Compound  System  Functional  Remark  Result
HfO2(-111) (monoclinic, hydroxylated, 2.3 terminal OH nm⁻² + 2.3 bridging OH nm⁻²)  Si atom (bonded to O and 3 C) of intact adsorbed SiMe3(OEt), 0.76 nm⁻² coverage  PBEsol ΔSCF on r²SCAN+rVV10 geometries  not checked against measurements  core-level Si 2p3/2 binding-energy shift (relative to Si bonded to O and 3 C in gaseous SiMe3(OEt)) 0.10 eV
amorphous SiO2 with 4.1 OH per nm²  Si atom (in Cl4Si2; bonded to 3 Cl and Si) of the adsorbed product of the step O-H* + O-Si(SiCl3)Cl2* → (O)2Si(SiCl3)Cl* + HCl (earlier: Si2Cl6 binds at O-H and loses Cl as HCl; SiCl3 = trichlorosilyl), coverage 0.69 per nm²  r²SCAN ΔSCF on r²SCAN+rVV10 geometries  not checked against measurements; one small patch, and a learned potential made the glass; the surface is metastable, as it has a lower form; the product may have lower forms  core-level Si 2p3/2 binding-energy shift (relative to Si bonded to 3 Cl and Si in gaseous Si2Cl6) -0.76 eV; initial-state part of the Si 2p3/2 shift (relative to Si bonded to 3 Cl and Si in gaseous Si2Cl6) -0.22 eV; final-state (screening) part of the Si 2p3/2 shift (relative to Si bonded to 3 Cl and Si in gaseous Si2Cl6) -0.54 eV
amorphous Al2O3 with 7.2 F atoms/nm²  Si atom (bonded to 3 C and Cl) of intact adsorbed SiMe3Cl, 0.90 nm⁻² coverage  HSE06 ΔSCF on r²SCAN+rVV10 geometries  not checked against measurements; one small patch, and a learned potential made the glass; the surface is metastable, as it has a lower form  core-level Si 2p3/2 binding-energy shift (relative to Si bonded to 3 C and Cl in gaseous SiMe3Cl) 0.76 eV
bare RuAl(110) surface  Si atom (bonded to 3 H and N) of intact adsorbed SiH3(NEt2), 1.00 nm⁻² coverage  r²SCAN ΔSCF on r²SCAN+rVV10 geometries  not checked against measurements; at best metastable, as a reacted form is lower; the hole is probably overscreened in this small cell; a charge-transfer final state, so the main line may lie higher  core-level Si 2p3/2 binding-energy shift (relative to Si bonded to 3 H and N in gaseous SiH3(NEt2), after adding the adsorbate-free surface's work function) -0.48 eV; final-state (screening) part of the Si 2p3/2 shift (relative to Si bonded to 3 H and N in gaseous SiH3(NEt2), after adding the adsorbate-free surface's work function) -1.50 eV
bare Ir(111)  Si atom (in SiH; bonded to H, and to 3 Ir of the surface) of the adsorbed product of the step SiH2Cl* → SiH2* + Cl* (earlier: SiH2Cl2 dissociates at its bond to Cl), coverage 0.98 per nm²  PBEsol ΔSCF on r²SCAN+rVV10 geometries  not checked against measurements; one H had left the Si atom beforehand, which the equation doesn't show; the product may have lower forms  core-level Si 2p3/2 binding-energy shift (relative to Si bonded to 2 H and 2 Cl in gaseous SiH2Cl2, after adding the adsorbate-free surface's work function) -3.46 eV
bare Ru(0001) slab  Si atom (in C5H16NSi2; bonded to N and 3 C) of reacted SiMe3(NHSiMe3) (split into C5H16NSi2 (on Ru) and CH3 (on Ru)), 0.99 nm⁻² coverage  PBEsol ΔSCF on r²SCAN+rVV10 geometries  not checked against measurements; other products may be lower  core-level Si 2p3/2 binding-energy shift (relative to Si bonded to N and 3 C in gaseous SiMe3(NHSiMe3), after adding the adsorbate-free surface's work function) 0.03 eV
H/Si(100)-(2×1) (1 ML, one H per dimer atom)  Si atom (in C4H12NSi; bonded to 2 H and N, and to Si of the surface) of the adsorbed product of the step Si-H* + SiH2(NEt2)2 → Si-SiH2(NEt2)* + HNEt2, 0.85 nm⁻² coverage  r²SCAN ΔSCF on r²SCAN+rVV10 geometries  not checked against measurements; the product may have lower forms  core-level Si 2p3/2 binding-energy shift (relative to Si bonded to 2 H and 2 N in gaseous SiH2(NEt2)2) -1.20 eV; initial-state part of the Si 2p3/2 shift (relative to Si bonded to 2 H and 2 N in gaseous SiH2(NEt2)2) 0.69 eV; final-state (screening) part of the Si 2p3/2 shift (relative to Si bonded to 2 H and 2 N in gaseous SiH2(NEt2)2) -1.89 eV